formula; symmetry; case; theory; remark; result
cubic Pt; #225; unsupported 4.98-nm-thick nanosheet with (111) faces, made, 22 atomic layers, 300 K, current along [1-21]; PBEsol + non-self-consistent spin-orbit coupling; not checked against measurements; "conductance per unit width in the ballistic limit 97.0 G₀/nm; ballistic conductance per unit area 1.51 ×10¹⁵ S/m²; ballistic conductance per area normalized to the bulk value 0.851; conductivity ratio σ/σ_bulk assuming equal, constant relaxation times 0.758"
cubic Mo; #229; S_Mo at the unstable stacking fault along the 1/2[1-11] slip path on (110); r2SCAN; -; "Bader charge on S at the site closest to the fault plane -1.09 e; dNN(S), site closest to fault plane 2.551 Å; QTAIM charge of S at a site remote from the fault -1.06 e; S nearest-neighbour distance far from the fault plane 2.579 Å; relaxation volume far from the fault -3.2 Å³"
cubic GaAs; -; oxygen at the arsenic position (O_As), neutral, 1 unpaired electron, O relaxed off the site, 1e20 defects/cm³; HSE06 (partly with r²SCAN force constants) + T-matrix and Boltzmann transport; "the same calculation in r2SCAN missed its lab check; leaves out scattering by the defect's spin or reorientation"; "mean phonon-defect scattering rate at 0.5 THz (force-constant perturbation only) 0.089 ns⁻¹; mean phonon-defect scattering rate at 1 THz (force-constant perturbation only) 2.5 ns⁻¹; mean phonon-defect scattering rate at 1.5 THz (force-constant perturbation only) 45 ns⁻¹; mean phonon-defect scattering rate at 2 THz (force-constant perturbation only) 74 ns⁻¹; mean phonon-defect scattering rate at 3 THz (force-constant perturbation only) 70 ns⁻¹; mean phonon-defect scattering rate at 4 THz (force-constant perturbation only) 21 ns⁻¹"
a 3-atom Ir cluster on α-cristobalite SiO2(101) with 4.9 F per nm²; -; lowest heaped or upright form; r²SCAN+rVV10; -; "minimum Ir–Ir distance within the cluster 2.35 Å; shortest bond length to surface O 2.14 Å; Bader charge transfer from the cluster to the support (positive when the cluster loses electrons) 0.04 e; net Hirshfeld spin moment of the cluster 2.9 Bohr magnetons; E_adh (vs. isolated cluster at its as-adsorbed geometry, positive if bound) 1.38 eV"
fluorinated α-Al2O3(0001), with 15.3 F per nm²; -; ligand transfer F* + HCl → Cl* + HF, which hands Cl to a top Al atom (originally bonded to 3 O and 3 F), 1.37 nm² cell; r²SCAN+rVV10; -; "ZPE(TS) − ZPE(adsorbed state) 0.06 eV; ZPE correction to ETS (referenced to separated reactants) 0.08 eV; zero-point correction to the adsorption energy before reaction 0.03 eV; difference in zero-point vibrational energy between the separated products and the separated reactants 0.03 eV"
amorphous InGaZnO4; -; O atom (bonded to 1 In, 2 Ga and 1 Zn at 1.88 to 2.29 Å), defect-free, quenched sample 7; HSE06 on r²SCAN geometries; "such values missed their lab check; a learned potential made the glass"; ¹⁷O quadrupole coupling C_Q (eQV_zz/h) -3.15 MHz
Hf0.5Zr0.5O2 in the orthorhombic Pbcn structure with 3.12% In and 3.12% Ta substitution on the cation sublattice; -; stress-free, one quasi-random Hf15Zr15InTaO64 cell; HSE06 on r²SCAN+rVV10 geometries; not checked against measurements; relative energy (polar Pca2_1 phase = 0) 6.9 meV per formula unit
gaseous SbH2(SMe); -; name: dihydrido(methanethiolato)antimony; CCSD(T)//ωB97X-D3(BJ); not checked against measurements; "vertical IP 8.99 eV; adiabatic IE 8.56 eV; adiabatic electron affinity Eea 0.30 eV; anion VDE 0.96 eV"
the reaction CCN* → CN* + C* on Co/Si-terminated CoSi(100); -; -; harmonic transition-state theory on optB88-vdW//rev-vdW-DF2; the same calculation in rev-vdW-DF2 missed its lab check on barriers; "log10 of the rate constant of the forward reaction in s⁻¹ at 200 °C -3.6; log10 of the rate constant of the forward reaction in s⁻¹ at 300 °C -0.6; log10 of the rate constant of the forward reaction in s⁻¹ at 400 °C 1.6"
dipolar dissociation (DD) channel e⁻ + RuF3 → F⁻ + [RuF2]⁺ + e⁻ (gas phase); -; -; CCSD(T)//ωB97X-D3(BJ); not checked against measurements; thermochemical reaction threshold ΔE(0 K) 10.26 eV
isolated neutral B–V atom pair; -; lowest electronic state found, classical scattering by the repulsive part of the potential, by centre-of-mass energy; scalar-relativistic r²SCAN; not checked against measurements; "momentum-transfer cross section at 100 eV 1.80 Å²; momentum-transfer cross section at 300 eV 1.01 Å²; momentum-transfer cross section at 1000 eV 0.422 Å²; momentum-transfer cross section at 3000 eV 0.166 Å²"
TiO2 in the anatase structure with Ti-site substitution of 1 Zr per 8 f.u.; -; (001) film at +2% biaxial strain, space group P2, the ideal anatase cell's axes a ≤ b, single domain at 0 K and fixed strain; LDA; "the same calculation in r2SCAN+rVV10 missed its lab check; the cell is polar, so this may be a frozen ferroelectric's response"; "directionally averaged static relative permittivity εr 68.2; zero-frequency dielectric constant for E ⊥ film plane 29.9; static dielectric constant along a 87.3; static dielectric constant along b 87.3; static permittivity εc 30.0"
SiH2N(CH3)2 adspecies on the Si-terminated (011) surface of PtSi (cell axes b < a < c); -; -; rev-vdW-DF2; -; "shortest interfacial N–Si bond, adsorbate N to surface Si 1.91 Å; shortest interfacial Si–Pt bond, adsorbate Si to surface Pt 2.38 Å; shortest bond between an Si atom of the adsorbate and an Si atom of the surface 2.84 Å; max. C-N bond length (adsorbate) 1.50 Å; nitrogen–silicon bond length in the adsorbate 1.93 Å; max. Si-H bond length (adsorbate) 1.50 Å"
the gas-phase dissociative ionization e⁻ + HfCl4(AsH3) → HfCl3(AsH3) + Cl⁺ + 2 e⁻; -; -; PBE0-D3(BJ)//ωB97X-D3(BJ); not checked against measurements; thermochemical reaction threshold ΔE(0 K) 18.03 eV
diamond cubic Si; #227; molybdenum at an interstitial site (Mo_i), charge +1, spin 1/2, about C3v symmetry; HSE06; sensitive to the k-mesh; "net spin magnetization summed over all Mo sites 0.47 electrons; net spin magnetization summed over all Si sites 0.53 electrons"
superlattice of alternating (111) layers of perovskite SrTiO3 and LaScO3; -; 1 and 1 cation planes in turn, stress-free, space group Pc; PBEsol; not checked against measurements; "softest optical mode frequency at Γ (40 atoms per cell, LO-TO splitting not included) 71 cm-1; max. optical phonon freq. at Γ (40-atom cell, no NAC) 742 cm-1"
amorphous In2O3; -; "In atom (bonded to 5 O; 3.29 Å from the defect) at interstitial H (charge -1; as a hydroxyl; nearest metals In at 2.6 Å, In at 2.7 Å, In at 2.7 Å, In at 3.2 Å and In at 3.2 Å)"; HSE06 on r²SCAN geometries; "such values missed their lab check, which had only other elements; a learned potential made the glass; it may ionize in a larger cell; metals trap two of the electrons, and in HSE06 such forms are almost never as stable as charge +1; includes a lasting rearrangement of the glass"; ¹¹⁵In quadrupolar coupling constant C_Q 320 MHz
gaseous SiCl2(NHMe2); -; name: dichloro(dimethylamine)silicon; ωB97X-D3(BJ); -; zero-point energy correction 2.725 eV
gaseous GeH2Br2; -; -; PBE0-D3(BJ); -; "r(Ge-H) between the central atom and the ligand 1.520 Å; r(Ge-Br) between the central atom and the ligand 2.291 Å; IAO atomic charge at the Ge center 0.63 e; q(Ge) of the central atom from Bader analysis 1.52 e"
zircon-type HfSiO4; -; silicon vacancy (V_Si), net spin 1 μB at charge -3 and 0 μB at charge -4, in a metastable form at charge -3; HISS; "one charge is never the lowest (negative U); an unsure charge correction; this method missed its lab check"; "(-4/-3) defect level above the top of the valence band 3.07 eV; (-4/-3) defect level below the bottom of the conduction band 5.14 eV"
an α-In2Se3-type monolayer of In2Se3; -; relaxed from a polar start, fourfold metal below and sixfold above; PBEsol; "not checked against measurements; another form is lower than the polar one"; computed bandgap 0.8 eV
hexagonal GaN; #186; wurtzite structure, in compression along [2-1-10], other stresses relaxed; r2SCAN; "past the peak, where the crystal may have given way; past the first instability in r2SCAN"; transverse strain perpendicular to the loading direction and to [0001] at 28% compressive strain 9.1 %
Si-terminated CoSi2(111) surface with one Si atom at 6.1 Å depth replaced by Ga; -; -; rev-vdW-DF2; -; "Ga z-coordinate relative to the top atoms of the clean slab (positive towards vacuum) -6.08 Å; off-center displacement of Ga 0.01 Å; distance between Ga and the closest Co atom 2.36 Å; distance between Ga and the closest Si atom 2.69 Å; Bader charge on Ga 0.42 e; Δr_max (host atoms) 0.08 Å"
SO⁻ formation through loss of neutral OH in DEA to gaseous SO(OH); -; -; r²SCAN-D4//ωB97X-D3(BJ); not checked against measurements; thermochemical reaction threshold ΔE(0 K) 1.83 eV
amorphous Si3N4 with 4.3 NH2 and 4.3 NH per nm²; -; "reaction N-H* + Ru(tmm)(CO)3 → N-Ru(CO)3(tmm·H)* (Ru(tmm)(CO)3 = tricarbonyl(trimethylenemethane)ruthenium) at a full inhibitor layer of acetylacetone (enol) (bound by Hacac + NH2* → C5H7O2* + NH3; 3.4 per nm²), 1.16 nm² cell, gas at 10 Pa"; transition-state theory on rev-vdW-DF2//r²SCAN+rVV10; "not checked against measurements; from a constrained structure, not a true saddle; its edge-sharing tetrahedra may be unusually reactive; one patch of a glass that a learned potential made; the final products' energy is unknown; the slab has a lower form; with estimated vibrations"; "log₁₀ of the net reaction rate per surface site (s⁻¹) at 150 °C, side reactions ignored -44.1; log₁₀ of the net reaction rate per surface site (s⁻¹) at 250 °C, side reactions ignored -35.8; log₁₀ of the net reaction rate per surface site (s⁻¹) at 350 °C, side reactions ignored -30.1"
hexagonal BeO; #186; (10-10) IDB*; LDA on r²SCAN geometries; not checked against measurements; planar fault energy 250 mJ/m²
pristine Ru(0001); -; one impact of a neutral 25 eV H atom, incident along the normal, aimed at a point 0.1 Å from the highest Ru atom, on a line that passes 0.10 Å from Ru at the top and 1.48 Å from Ru 2.0 Å below the top, slab at 0 K, depths below the host's highest atom, negative above it; r²SCAN molecular dynamics; "the pseudopotentials make the closest collision's repulsion too high; one trajectory, not a mean; leaves out the loss to the electrons, which may be larger"; "potential energy gain after 5.3 fs -2.23 eV; potential energy gain after 6.2 fs -0.91 eV; potential energy gain after 46.3 fs 0.66 eV"
non-crystalline In–Ga–Zn oxide with [In]:[Ga]:[Zn] = 2:1:1; -; "nearest metal to an H on metal at an O vacancy holding one H (charge -1; with two electrons trapped on metals)"; r2SCAN; "such values missed their lab check, which had only other elements; a learned potential made the glass; most sites may ionize in a larger cell; some sites include a lasting rearrangement of the glass; most sites are probably less stable than at charge +1"; "absolute value of C_Q(¹¹⁵In), averaged over 4 In-occupied sites 314 MHz; smallest ¹¹⁵In NMR quadrupolar coupling magnitude C_Q among 4 sites where the atom in question is indium 155 MHz; ¹¹⁵In nuclear quadrupole coupling constant C_Q (absolute value, maximum over 4 indium sites) 416 MHz; ¹¹⁵In C_Q magnitude std. dev. (1σ, 4 In sites) 121 MHz"
amorphous SiBCN (hydrogen content 8 at.%, cell composition Si28B24N54C8H10); -; one He atom, at one cell's lowest site, centred 3.25 Å from the nearest atom of the undisturbed glass, closest contact He to N 3.25 Å; PBE0-D3(BJ) on r²SCAN+rVV10 geometries; "not checked against measurements; the glass is a bond-switching model"; energy of solution from the gas phase (negative if energetically favourable) -0.05 eV
amorphous In-Ga oxide (In:Ga = 1:2); -; "O atom (bonded to 2 In and 1 Ga; 2.60 Å from the defect) at interstitial H (charge -1; as H on metal; nearest metals In at 1.9 Å, In at 1.9 Å, Ga at 2.7 Å, Ga at 2.8 Å and Ga at 3.3 Å)"; HSE06 on r²SCAN geometries; "such values missed their lab check; a learned potential made the glass; usually not the lowest form at this charge"; ¹⁷O quadrupole coupling C_Q (eQV_zz/h) 5.85 MHz
β-Ga2O3 (C2/m) with Si on 4.17% of the Ga sites (1.6×10²¹ cm⁻³); -; periodic array of neutral dopants, site beside 4 O, at the undoped r2SCAN lattice, site symmetry m, no spin-orbit coupling; LAK on r²SCAN geometries; not checked against measurements; computed EC − EV of the undoped host 3.243 eV
the gas-phase reaction SiCl3(CH2CH2CH3) + SiH3NHSiH3 → SiCl2(N(SiH3)2)(CH2CH2CH3) + HCl; -; "second reactant: a molecular model of an imide bridge; surface modeled: silicon nitride"; transition-state theory with Eckart tunneling on ωB97M-V//ωB97X-D3(BJ); "not checked against measurements; part of the path wasn't followed, so the barrier may be higher"; "common logarithm of the limiting high-pressure reaction probability per collision at 100 °C -17.5; common logarithm of the limiting high-pressure reaction probability per collision at 200 °C -15.3; common logarithm of the limiting high-pressure reaction probability per collision at 300 °C -13.9; common logarithm of the limiting high-pressure reaction probability per collision at 400 °C -12.8"